compound  space group  theory  remark  bulk modulus B [GPa]
Zr3AuN  Pm-3m  hybrid DFT (HSE06)  -  174
aluminum vanadium oxide AlVO₄  Fd-3m, #227  DFT (PBEsol)  -  196
LuZr3In2  P-3m1  PET-OMat-S (machine-learned potential)  -  85
SnPb₂STe₂  P-3m1, #164  PET-OMat-S (machine-learned potential)  -  42
Cr2Ni3AuPd2  Fmmm  SevenNet-0 (machine-learned potential)  -  170
Ca-Ir-Ga-Zn compound CaIrGaZn  R3m, #160  PET-OMAD-S (machine-learned potential)  -  64
cesium potassium palladium oxide CsKPdO₂  C2/m, #12  DFT (PBEsol)  -  52
K₆B₂AsP₃  P1, #1  MACE-MPA-0 (machine-learned potential)  -  19
Ga₃In₂As₄Sb  R3m, #160  PET-OMAD-S (machine-learned potential)  -  53
Cr₄Se₅S₃  Cm, #8  r²SCAN+rVV10  -  48
K3Sr3P2Sb  P-62m  DFT (PBEsol)  -  29
Hg₃CdTe₂Se₂  C2, #5  PET-OMat-S (machine-learned potential)  -  37
Au₆BSn₂  Fm-3m, #225  PET-OMat-S (machine-learned potential)  -  106
YTlSnI6  P312  DFT (PBEsol)  -  14
iron aluminum germanide FeAlGe  P4/nmm, #129  hybrid DFT (HSE06)  -  150
Mg-Sc-Cu compound MgScCu₄  F-43m, #216  hybrid DFT (HSE06)  -  97
V-Rh-Au compound V₄RhAu₃  I4/mmm, #139  DFT (r2SCAN)  -  214
Hf-Ti-Mo-Pt compound HfTiMoPt  P4mm, #99  DFT (PBEsol)  -  193
Ta-Rh-Al compound TaRh₂Al  P4/mmm, #123  PET-MAD-S 1.6 (machine-learned potential)  -  204
BaMgSi3  I-4m2  PET-OMAD-S (machine-learned potential)  doubtful: it relaxed to a cell whose proportions differ from the given one's by over 8%  53
Ti-V-Ga compound TiV₂Ga₃  Cmmm, #65  hybrid DFT (HSE06)  -  150
Mo6RuAlC4  P-6m2  DFT (PBEsol)  -  270
Mn-Ag-Zn-In compound MnAgZnIn  P4mm, #99  hybrid DFT (HSE06)  -  64
yttrium nickel phosphide YNiP₂  I-4m2, #119  hybrid DFT (HSE06)  -  128
Ba4O3F  Pm-3m  SevenNet-0 (machine-learned potential)  -  57
Ca-Pt-Al compound CaPtAl  P-62m, #189  DFT (PBEsol)  -  93
Ba3TiS4O  R3m  DFT (PBEsol)  -  40
Li2TlPBr6  R-3  DFT (PBEsol)  -  16
In₃PAs₂  Pmm2, #25  DFT (PBEsol)  -  59
Y-Hf-Al compound YHf₂Al₆  P6/mmm, #191  MACE-MPA-0 (machine-learned potential)  -  99
PbSnGe₄S₂Te₄  Cm, #8  DFT (r2SCAN)  -  31
CaAuLi  Imm2  PET-OMAD-S (machine-learned potential)  -  41